Calculated properties

With PBEsol, we obtain for KLiCu₂Cl₄ [I222] an E_form of -1.2 eV atom⁻¹.
Calculations on ZrNbN [P4/nmm] with r2SCAN+rVV10 yield an E_form of -1.3 eV atom⁻¹.
With PBEsol, we obtain for ZrTa₂N₄ [Cmcm] an E_form of -1.4 eV atom⁻¹.
Calculations on In₂S₂Se [C2/c] with r2SCAN yield an E_form of -0.7 eV atom⁻¹.
Calculations on In2Ga2BAs5 [I-4m2] with r2SCAN+D3(BJ) yield an E_form of -0.2 eV atom⁻¹.
Calculations on Cu₂BSe₃ [Cmc2₁] with PBEsol yield an E_form of -0.1 eV atom⁻¹.
Calculations on Zr₂MoAu [P4/mmm] with SCAN+rVV10 (remark: doubtful: it includes the strain energy of another functional's geometry) yield an E_form of -0.5 eV atom⁻¹.
With rev-vdW-DF2, we obtain for Sn₃GeO₆ [R3] an E_form of -1.6 eV atom⁻¹.